Calculated properties

compound  case  method  remark  result
amorphous Al3O3N  reaction Al-O + NH3 → Al-NH2 + H-O of one molecule with one Al-O bond, at one 1.98 Å bond picked as typical, with the attacked Al bonded to 3 O and 2 N, and the leaving O to 3 Al at angles of 88° and 123° to the bond  r²SCAN+rVV10  this method missed its lab check on reaction energies; a learned potential made the glass; other bonds change too; the search is unsure in glasses with a metal  net reaction energy E_rxn (reference: molecule in vacuum and empty glass matrix, negative values favorable) 2.38 eV
the reaction CH3CH2I* → CH2CH2I* + H* on Ru(0001) precovered with 2.9 tmm per nm²  1.02 nm² cell, tmm: trimethylenemethane  rev-vdW-DF2  not checked against measurements; an adsorbed state may be short-lived  ΔE_r (each adsorbed species calculated separately) 0.58 eV
F-terminated Si(100)-(2×1), one F per dimer atom  etch step (*Si)2(*SiF)SiF + Cl(g) → (*Si)2SiClF + *SiF• (Cl• breaking the Si-Si dimer bond), 1.18 nm² cell  r²SCAN+rVV10  not checked against measurements; without the halogen atom's spin-orbit coupling  ΔE from the separated reactants to the product -2.31 eV
reaction SiH2Cl2* → SiH2Cl* + Cl* on Co/Si-terminated CoSi(100) precovered with 1.9 (EtCp) per nm²  1.56 nm² cell  rev-vdW-DF2  not checked against measurements; it may split as it lands  ΔE_r (each adsorbed species calculated separately) -0.09 eV
surface reaction SiFCH3_ads → CH3_ads + SiF_ads over Pt(111)  -  rev-vdW-DF2  not checked against measurements  ΔE_r (each adsorbed species calculated separately) -0.24 eV
SiH3CH3* → SiH2CH3* + H* step on Ni/Si-terminated NiSi(111) carrying 1.9 preadsorbed acetylacetonate (acac) ligands per nm²  1.54 nm² cell, acac: acetylacetonate  r²SCAN+rVV10//rev-vdW-DF2  not checked against measurements  ΔE_r (each adsorbed species calculated separately) -1.23 eV
reaction Ti(N(CH3)2)3(NH3)(Cp)* → Ti(N(CH3)2)3(Cp)* + NH3* on N/Ti-terminated TiN(100)  -  RPBE//rev-vdW-DF2  this method puts whole depositions too far uphill  ΔE_r (each adsorbed species calculated separately) -0.40 eV
otherwise clean Si0.5Ge0.5(001)-2×1 with its in-plane lattice constant fixed to that of Si (strain −2.0%)  reaction Si2H5* → SiH2* + SiH3* (decomposition of an adsorbed fragment; the group's SiH3 moves to a surface Si atom that is two bonds from its site, and its Si atom bonds to a surface Ge atom that is two bonds from its site) at the two atoms of one dimer (Si-Si2H5 and Si-H), 2.36 nm² cell  r²SCAN+rVV10  not checked against measurements; one random arrangement of the alloy; the reference surface isn't in its lowest form  reaction energy into the product at the optimal site identified -0.81 eV